Simulation summary

compound & symmetry & case & functional & ionization potential (IP) [eV] \\
\hline
Ga4BP5 & R3m & (11-20)-oriented surface, film thickness 5.6 Å & DFT-r2SCAN & 5.18 \\